## Ag8In8SbTe7S7I in P1
r2SCAN, harmonic results
lowest optical phonon at Γ (negative if imaginary) by r2SCAN: 16 cm⁻¹
highest phonon at Γ without the LO shift by r2SCAN: 298 cm⁻¹
lowest phonon among the waves that double the cell (negative if imaginary) by r2SCAN: 18 cm⁻¹
most imaginary phonon (negative, or 0 if there is none) by r2SCAN: 0 cm⁻¹
top of the phonon spectrum by r2SCAN: 307 cm⁻¹
mean phonon frequency by r2SCAN: 125 cm⁻¹